Calculated properties

## NiCoFe, (010) slab, about 9 Å thick, orientation given in the ordered crystal's axes, with ruthenium in place of the outermost iron
GGA-PBEsol results
calculated E_gap: 0.00 eV